Mo_Nb (6-fold site) in Nb3B2 in P4/mbm (1 of 18 replaced) was studied in HSE06, where its average DOS within approximately ±0.4 eV of the Fermi level equals 0.229 states/eV per atom.
Ga substituting for Al (next to 12 Al) in Cu2Al5 in R-3m (1 in 35) was studied in PBEsol, where its average DOS within approximately ±0.4 eV of the Fermi level equals 0.352 states/eV per atom.
Within WC, SrAgZn in P-62m is found to have an average DOS within approximately ±0.4 eV of the Fermi level of 0.613 states/eV per atom.
Y4BSe2S in Cmmm was studied in WC, where its average DOS within approximately ±0.4 eV of the Fermi level equals 0.310 states/eV per atom.
Ni_Co (3-fold site) in CoAg in P-3m1 (doped with 25% nickel) was studied in HSE06 (remark: doubtful: the run may have ended in a false, metastable or unconverged electronic or spin state), where its average DOS within approximately ±0.4 eV of the Fermi level equals 0.366 states/eV per atom, its spin polarization near the Fermi level equals -37.39 %, its net spin magnetic moment per cell equals 7.081 Bohr magnetons and its highest spin moment of any atom equals 2.189 Bohr magnetons.
Neutral W_Se (site 1 of 2) in NbW4S8Se2 in Cm (30-site supercell) was studied in r2SCAN (remark: doubtful: the average over energy may be far from the value at the Fermi level itself, and can even change the other way), where its average DOS within approximately ±0.4 eV of the Fermi level equals 0.226 states/eV per atom.
Within PBEsol, neutral V_La (next to 1 S, 2 Se and 3 Te) in La4Te2SeS in P2/m (32-site supercell) is found to have an average DOS within approximately ±0.4 eV of the Fermi level of 0.499 states/eV per atom.
Hf2TaSe3Te3 in P3m1 was studied in rVV10, where its average DOS within approximately ±0.4 eV of the Fermi level equals 0.385 states/eV per atom.
PtCu3 in Pm-3m was studied in optPBE-vdW, where its average DOS within approximately ±0.4 eV of the Fermi level equals 0.489 states/eV per atom.
Within LDA, La5PSe4 in I4/mmm is found to have an average DOS within approximately ±0.4 eV of the Fermi level of 0.462 states/eV per atom.
Ag7PdAl in Imm2 was studied in PBEsol, where its average DOS within approximately ±0.4 eV of the Fermi level equals 0.288 states/eV per atom and its formation energy referenced to the I4/mmm phases of Pd8Al and Ag8Al equals -15.15 meV per atom.
Cu2AlTeSe2 in Cm was studied in r2SCAN+rVV10, where its average DOS within approximately ±0.4 eV of the Fermi level equals 0.540 states/eV per atom.
Within TPSS, Zr2TiMoC4 in R3m is found to have an average DOS within approximately ±0.4 eV of the Fermi level of 0.290 states/eV per atom.
MgV2Ga4 in I4/mmm was studied in r2SCAN, where its average DOS within approximately ±0.4 eV of the Fermi level equals 0.500 states/eV per atom.
Within HSE06, Sb substituting for Si in Sc2AlSi2 in C2/m (1 in 12) is found to have an average DOS within approximately ±0.4 eV of the Fermi level of 0.351 states/eV per atom.
Within PBEsol, V3MoGe8 in Immm is found to have an average DOS within approximately ±0.4 eV of the Fermi level of 0.427 states/eV per atom and a formation energy referenced to the I4/mmm phases of MoGe2 and VGe2 of -2.752 meV per atom.